Calculations on the band of the torsion of CH3 bonded to N (mixed with the W-N stretch of N bonded to two C and two W; one mode per cell) at the reacting site after the step SiMe3(NMe2) → SiMe3* + NMe2* on W(110), with half a layer of O in threefold hollows (2×1) (1.1 nm² cell) with GGA-PBEsol (remark: not checked against measurements; the product may have lower forms; less sure, as it couples to atoms that were held) yield an IR band intensity per simulation cell (electric field along the surface normal) of 0.8 km/mol.
With r²SCAN with spin–orbit coupling, we obtain for LiRh3 (space group Imm2, #44) (remark: not checked against measurements) a Fermi surface area (both spin channels included) of 46.1 Å⁻², a ⟨v_F⟩ of 5.71 ×10⁵ m/s and a g(E_F), electronic density of states per atom at the Fermi level of 0.800 states/(eV atom).